First-principles data

| Compound | Symmetry | System | Theory | Remark | Work function Φ [eV] |
|---|---|---|---|---|---|
| TiPt₂Al₄ (101̄1) surface | R3̄m, #166 | 10.9 Å film | HSE12s | - | 4.38 |
| Ba₃Pd₇In₂ | - | film, in (100) orientation,, about 14 Å thick (on the ordered crystal's own axes) | v2-sregTM | doubtful: a label or description may not fit the structure that was computed | 3.40 |